Simulation summary

When the TaWN₂(1 1 0) surface (space group Cmc2₁) (4.1 Å slab) is calculated with r2SCAN, the E_vac − E_F is 3.42 eV.
When a neutral Sr-on-Y antisite in SrYPb6 (space group Fm-3m) (32-atom cell, from the pure elements) is calculated with LDA (remark: doubtful: it includes the strain energy of another functional's geometry), the defect formation enthalpy ΔH_f is -0.69 eV.